Computed values

crystal; symmetry; system; method; result; observed
monoclinic sulphur; #14; under 1.5 GPa pressure; HSE06+D3; calculated band gap 3.3 eV; S (orthorhombic, Fddd) at ambient pressure: band gap 2.6 eV
monoclinic Sr4CaSnS6; #12; -; DFT (r2SCAN); volume 27 Å³/atom; -